First-principles data

Compound & Case & Functional & Remark & Result \\
\hline
polar orthorhombic (Pca21) Hf0.5Zr0.5O2 with Al on 6.25% of the cation sites and compensating vacancies on 1.56% of the O sites & (001) epitaxial film, -2% biaxial strain, alloy modeled by one Hf15Zr15Al2O63 SQS & DFT-r2SCAN & not checked against measurements & unit-cell dimension a 5.155 angstrom; unit-cell dimension along the b axis 4.929 angstrom; c 5.125 angstrom \\
α-cristobalite SiO2(101) with 4.9 single silanols per nm² & reaction O-Hf(OMe)3* + H2S → O-Hf(OMe)2(SH)* + MeOH (co-reactant's ligand exchange; following O-H* + Hf(OMe)4 → O-Hf(OMe)3* + MeOH; the grafted Hf is bonded to one O and one OH of the surface), 1.63 nm² cell & rev-vdW-DF2//r2SCAN+rVV10 & r2SCAN+rVV10 missed its lab check on barriers & transition-state energy relative to the adsorbed state 0.19 eV; ΔE_TS with reactants at infinite separation as reference -0.20 eV; reverse activation barrier measured from the adsorbed final state 0.28 eV; E_a,overall incl. desorption (largest energy increase from any state to a later one) 0.79 eV \\